1. ZrSiO4 [I41/amd], N on O's site: r2SCAN charge-state transition level (+/2+) referenced to the VBM 0.26 eV, charge-state transition level (0/+) referenced to the VBM 0.57 eV, charge-state transition level (−/0) referenced to the VBM 1.69 eV